Calculated properties

Cp2WH2/CH3CH2OH thermal ALD of W on W(110), doses: 10 Pa for 2 s then 100 Pa for 10 s, with 5 s purges by a mean-field microkinetic model on rev-vdW-DF2 (worse than guessing on published processes) (remark: this model missed its lab check; the precursor already loosens a ligand as it lands; the model has no sink for the precursor's carbon, so any that stays limits growth; no growth of W, with solid C favoured; that may be false, as this functional puts deposition too far uphill) -> net W GPC at 100 °C 0.00 atoms/nm², net W GPC at 200 °C 0.00 atoms/nm², net W GPC at 300 °C 0.00 atoms/nm², net W GPC at 400 °C 0.00 atoms/nm²